DFT results

Mg₈RhGa₂ (C2/m) by r2SCAN → width of hyperbolic range 0.00 eV, mean interband ε2 from 800 to 2500 nm 38
CaAu₇Zn₅ (Imm2) by r2SCAN → volume 17 Å³/atom